First-principles data

Task: estimate the transition-state theory on r2SCAN+rVV10 result for the reaction Hf(NMe2)4 → C8H23HfN4* + H* (by C-H scission; Hf(NMe2)4 = tetrakis(dimethylamido)hafnium) at a full inhibitor layer of (dimethylamino)dimethyl(octyl)silane (bound by SiMe2(nOct)(NMe2) → SiC12H28N* + ½ H2; 1.9 per nm²), less one molecule per cell, on bare Ru(0001) (1.57 nm² cell, gas at 10 Pa) (remark: not checked against measurements; an unconfirmed saddle; the inhibitors move aside, over an unknown barrier; the reference layer relaxed to a lower form; with estimated vibrations).
Answer: Arrhenius activation energy of the reaction from the adsorbed state at 250 °C 0.50 eV, log10 of the frequency factor for reaction of the adsorbed molecule in s⁻¹ at 250 °C 8.6, log10 of the forward rate constant from the adsorbed state (s⁻¹) at 250 °C 3.8, log10(k_−1/s⁻¹) for the reverse step at 250 °C 7.7 and log10 of the reaction probability per surface collision at 250 °C -4.5

Q: What does r2SCAN+rVV10 give for the reaction O-H* + GaCl3 → O-GaCl2* + HCl at a full inhibitor layer of (dimethylamino)trimethylsilane (bound by SiMe3(NMe2) + H* → SiC3H9* + C2H7N; 2.8 per nm²), less one molecule per cell, on a-SiO₂ with an OH site density of 4.1 sites/nm² (1.45 nm² cell) (remark: one patch of a glass that a learned potential made; the slab has a lower form)?
A: The r‡(H–Cl) for the reacting atoms is 1.52 Å, the min of the two reacting Ga-O distances at the TS is 1.91 Å, the longer active Ga-O distance in the transition state is 2.13 Å, the r‡(O–H) for the reacting atoms is 1.23 Å and the r‡(Ga–Cl) for the reacting atoms is 2.70 Å.